Simulation summary

formula  space group  system  theory  electron work function [eV]
(010) orthorhombic CoNiGeSi surface  No. 26  11.6 Å slab  DFT (r2SCAN)  4.3
(110) cubic Hf<sub>2</sub>RuNi surface  No. 225  11.4 Å slab  rVV10  4.3